Calculated properties

amorphous oxide with a metal composition of In:Ga:Zn = 1:2:1, In atom (neighbours O at 2.05, 2.17, 2.26 and 2.31 Å; H at 1.75 Å; nearest metal Ga at 2.92 Å; 1.75 Å from the defect) at an O vacancy holding one H (charge -1; as H on metal; the missing O was bonded to 2 In and 1 Ga; nearest metals Zn at 1.6 Å, Ga at 1.7 Å, In at 2.3 Å, In at 2.5 Å and In at 3.7 Å) by r2SCAN meta-GGA (remark: such values missed their lab check, which had only other elements; a learned potential made the glass; metals trap two of the electrons, and in HSE06 such forms are almost never as stable as charge +1) => quadrupole coupling constant C_Q of ¹¹⁵In -413 MHz, ηQ 0.70